ZnO(10-10) (wurtzite, clean surface), O atom (in CHO2; bonded to C, and to Zn of the surface; one of 2 alike) of reacted HCOOH (split into CHO2 (on Zn) and H (on O)), 0.75 nm⁻² coverage by r2SCAN+rVV10 (remark: other products may be lower) → bonded O–C distance 1.25 Å, d(O–Zn_surf) 1.98 Å, height z (z = 0 at the top heavy atom of the adsorbate-free surface) 1.8 Å
hydroxylated monoclinic HfO2(-111), with 2.3 terminal OH, 2.3 bridging OH and 2.3 H2O per nm², O atom (bonded to C; accepting 2 H bonds from O) of intact adsorbed hexafluoroacetylacetone (enol), coverage 0.76 per nm² by r2SCAN+rVV10 (remark: at best metastable, as a reacted form is lower; a bond of the surface opens) → bonded O–C distance 1.27 Å, length of the shortest hydrogen bond accepted from O (H to acceptor) 1.64 Å, height z (z = 0 at the top heavy atom of the adsorbate-free surface) 1.7 Å
(101)-oriented α-cristobalite SiO2 with a single-silanol surface concentration of 4.9 × 10¹⁴ cm⁻², O atom (in C5H14OSbSeSi; bonded to C and Sb; accepting an H bond from O) of the adsorbed product of the step O-Sb(OEt)2* + Se(SiMe3)2 → O-Sb(OEt)(Se(SiMe3))* + SiMe3(OEt) (earlier: Sb(OEt)3 binds at O-H and loses OEt as EtOH), 0.61 nm⁻² coverage by r2SCAN+rVV10 (remark: the product may have lower forms) → bonded O–C distance 1.44 Å, bonded O–Sb distance 1.98 Å, d(H···A) of the H-bond accepted from O 1.66 Å, height z (z = 0 at the top heavy atom of the adsorbate-free surface) 1.3 Å